Computed values

| Compound | Functional | Remark | Standard deviation over sites of the lowest single-hop barrier, charge +1, from H on metal to a hydroxyl [eV] |
|---|---|---|---|
| one H atom captured in an O vacancy in a-InGaZnO_x (In:Ga:Zn = 3:2:1) | HISS | a learned potential made the glass; not checked against measurements; in r2SCAN it would probably ionise first at some sites | 0.37 |